Simulation summary

With transition-state theory on PBEsol, we obtain for an isolated Bi adatom at the B-type step (triangular microfacet) on Pt(111) (remark: the same calculation in r2SCAN+rVV10 missed its lab check on barriers) a rate per path of hopping on the terrace (25 °C) of 9.2e+07 s⁻¹, a rate per path of hopping on the terrace (100 °C) of 6.6e+08 s⁻¹, a rate per path of hopping on the terrace (250 °C) of 6.2e+09 s⁻¹ and a rate per path of hopping on the terrace (400 °C) of 2.2e+10 s⁻¹.
Calculations on an isolated Sn adatom at the A step of stepped Pd(111) (square microfacet) with transition-state theory on RPBE with PBEsol's prefactor (remark: the same calculation in r2SCAN+rVV10 missed its lab check on barriers; the slab's magnetism may be an artefact) yield a rate per path of hopping on the terrace (25 °C) of 2.3e+10 s⁻¹ and a rate per path of hopping on the terrace (100 °C) of 5.5e+10 s⁻¹.
Calculations on a single Mn adatom at a B step (with a triangular microfacet) of Au(111) with transition-state theory on r2SCAN+rVV10 (remark: this method missed its lab check on barriers; the adatom is metastable, as it's lower once it enters or rearranges the surface; only a scale, as the barrier is under 3 kT) yield a rate per path of hopping on the terrace (25 °C) of 1.6e+11 s⁻¹, a rate per path of hopping on the terrace (100 °C) of 2.7e+11 s⁻¹, a rate per path of hopping on the terrace (250 °C) of 4.9e+11 s⁻¹ and a rate per path of hopping on the terrace (400 °C) of 7e+11 s⁻¹.
Calculations on a stepped V(110) surface with a single Nb adatom at a close-packed step with transition-state theory on RPBE with PBEsol's prefactor (remark: the same calculation in r2SCAN+rVV10 missed its lab check on barriers; only a scale, as the barrier is under 3 kT) yield a rate per path of hopping on the terrace (400 °C) of 1.6e+11 s⁻¹.